formula, symmetry, system, method, remark, result, experiment
beta-cristobalite O₂Si, "I4̄2d, tetragonal", -, DFT (r2SCAN), -, Voigt–Reuss–Hill shear modulus 32.76 GPa; aggregate Young's modulus Y (VRH) 67.71 GPa; c11 89.17 GPa; c12 -44.19 GPa; c13 14.82 GPa; c33 90.03 GPa, "O2Si (amorphous, fused quartz): shear modulus 31.2 GPa (298 K); O2Si (amorphous, fused silica): Young's modulus 72 GPa (fibre)"
N₂Sc₄Se₃, "C2/m, monoclinic", "As substituting for N, 1 out of 6", DFT-PBEsol, -, ΔE_sub 2.43 eV, -
BaHBr2, P2/m, "neutral H vacancy, 32-atom cell", PBEsol+D3(BJ), -, total magnetization of the cell 1 Bohr magnetons; maximum local spin moment 0.883 Bohr magnetons, -
Cu₂Se₄SnZn, "I4̄2m, tetragonal", "Li substituting for Cu, 1 out of 10", DFT (LDA), doubtful: it includes the strain energy of another functional's geometry, ΔE_sub -1.66 eV, -